First-principles data

rev-vdW-DF2//r2SCAN+rVV10 run on pristine TiN(100), Mo(CO)6 adsorbed on a full inhibitor layer of methanesulfonic acid (bound by MeSO3H → CH3SO3* + ½ H2; 5.6 per nm²), less one molecule per cell,, simulation cell cross-section 1.78 nm² (remark: not checked against measurements) finished: E_ads of the molecule (negative = bound) = -0.67 eV
r2SCAN+rVV10 run on Ru(0001), with a full layer of H in fcc hollows, reaction Ru(dmbd)(CO)3 → Ru(CO)3* + dmbd* (Ru(dmbd)(CO)3 = tricarbonyl(2,3-dimethylbutadiene)ruthenium), 1.01 nm² cell (remark: not checked against measurements) finished: ΔEr for forming the adsorbed products from the non-interacting reactants = -0.73 eV
transition-state theory on HSE06-D3(BJ)//r2SCAN+rVV10 run on a-HfO₂ (6.7 OH/nm²) bearing O-MoH(C₅H₅)₂* formed by O-H* + Cp2MoH2 → O-MoH(C₅H₅)₂* + H₂, H2 adsorbed, surface cell area 1.19 nm², p = 10 Pa (remark: not checked against measurements; one patch of a glass that a learned potential made; the reference surface relaxed to a lower form) finished: log10 θeq of the intact molecule at 250 °C, neglecting reactions = -7.6
transition-state theory on ωB97M-V//r2SCAN+rVV10 run on amorphous SiO2 with 4.1 OH per nm², (cyclopentadienyl)tris(dimethylamido)hafnium adsorbed on a full inhibitor layer of CF3COOH (bound by CF3COOH + OH* → C2O2F3* + H2O; 3.4 per nm²), less one molecule per cell,, 1.45 nm² cell, gas at 10 Pa (remark: not checked against measurements; one patch of a glass that a learned potential made; the slab has a lower form; with estimated vibrations) finished: log10 θeq of the intact molecule at 250 °C, neglecting reactions = -7.5